First-principles data

CuYCaTeSe2 [No. 63] by r²SCAN+rVV10 with HSE06 band edges → p type limit above valence band 0.28 eV, n type limit below conduction band 0.61 eV
VMn2Ge(111) surface [No. 225], terminated by half a plane of Mn over Ge by r²SCAN → work function 3.87 eV